Simulation summary

GaGeO2N (space group C2/m) by DFT (r2SCAN) -> enthalpy of formation -1.3 eV per atom
indium iodide (InI3) (space group P-3, no. 147) by DFT (r2SCAN) -> enthalpy of formation -0.6 eV per atom; vs expt.: InI3 (P21/c): formation enthalpy -238 kJ/mol (298 K)
intermetallic Ca4TlSn3 (space group P4/mmm, no. 123) by DFT (r2SCAN) -> enthalpy of formation -0.6 eV per atom
Cs2TlCdGaTe4 (space group P212121) by hybrid DFT (HSE06) -> enthalpy of formation -0.8 eV per atom
Cs3SrSiS4I (space group C2/c, no. 15) by DFT (r2SCAN) -> enthalpy of formation -1.6 eV per atom
iron vanadium sulfide (FeV2S4) (space group C2/m, no. 12) by DFT (r2SCAN) -> enthalpy of formation -1.0 eV per atom
intermetallic Zr2Ti6Tc (space group P-31m, no. 162) by DFT (r2SCAN) -> enthalpy of formation 0.0 eV per atom
Si2O(BO3)2 (space group P321, no. 150) by DFT (r2SCAN) -> enthalpy of formation -2.8 eV per atom